Calculated properties

Task: estimate the r2SCAN+rVV10 result for the band of the O-H stretch of OH bonded to Si (2 modes per cell) at the reacting site after the step O-SiMe3* + WF6 → O-WF5* + SiMe3F (earlier: SiMe3(NMe2) binds at O-H and loses NMe2 as HNMe2) on α-cristobalite SiO$_2$(101) slab bearing 4.9 single silanols (≡Si-OH) per square nanometer of surface (lateral cell size 1.6 nm²) (remark: such values missed their lab check in r2SCAN+rVV10; the product may have lower forms).
Answer: intensity-weighted centroid of the harmonic frequencies 3813 cm⁻¹, Morse estimate of the anharmonic vibrational wave number 3627 cm⁻¹ and harmonic frequency with H replaced by D 2777 cm⁻¹

Task: estimate the RPBE at r2SCAN's lattice result for a defect pair of a silicon substitutional on aluminum and a lithium substitutional on aluminum (Si$_{Al}$–Li$_{Al}$) in 2H-aluminum nitride (charge 0, C1 symmetry, local vibrational mode: the 2nd highest of 2, mainly a stretch of N-Li, in a phonon gap) (remark: its lab check passed, but had no case like this).
Answer: harm. freq. 595 cm⁻¹